Calculated properties

CuFeO3 [R-3]
functional: DFT (r2SCAN)
remark: doubtful: it includes the strain energy of another functional's geometry
formation energy: -1.05 eV per atom